Calculated properties

* trigonal yttrium oxide fluoride, Ti_i center: DD-RSH-CAM (remark: a lower state may be missing; less sure for a partly filled d or f shell; the host's gap may be too wide; this method missed its lab check) ε(4+/3+) − E_v 3.18 eV, E_c − ε(4+/3+) 5.34 eV, ε(3+/2+) − E_v 3.46 eV, E_c − ε(3+/2+) 5.07 eV, ε(2+/+) − E_v 6.86 eV, E_c − ε(2+/+) 1.66 eV
* quartz (silicon(IV) oxide) (P3221, #154), Ag_i center: DD-RSH-CAM (remark: a lower state may be missing; less sure for a partly filled d or f shell; the host's gap may be too wide; this method missed its lab check) ε(+/-) − E_v 8.48 eV, E_c − ε(+/-) 2.44 eV
* β-gallium sesquioxide (C2/m, #12), nearest-neighbor C_O–H_i pair, global-minimum configuration found for each charge state: hybrid DFT (HSE06) (remark: its two charges lie on unlike sites or axes; not checked against measurements) ε(+/-) − E_v 2.63 eV, pressure derivative of the (+1/-1) level position above the valence-band maximum -1 meV/GPa, d[E_C − ε(+1/-1)]/dP 47 meV/GPa
* beta-Si3N4 (P63/m), interstitial C, net spin 1 μB at charge +1 and 2 μB at charge 0, in a metastable form at charge 0: DFT (r2SCAN) (remark: this method missed its lab check) ε(+/0) − E_v 2.27 eV, E_c − ε(+/0) 2.72 eV